Simulation summary

Task: estimate the r2SCAN+rVV10 result for a top Zn atom (originally bonded to 5 F) carrying 1 NH3 on (110) ZnF₂ surface (1.65 nm² surface cell).
Answer: Bader charge on Zn 1.47 e, total ligand charge by Bader partitioning 0.16 e, displacement of the Zn atom away from the surface 0.17 Å, bond length from the Zn atom to its nearest bonded surface atom 2.03 Å and no. of Zn-surface bonds left 5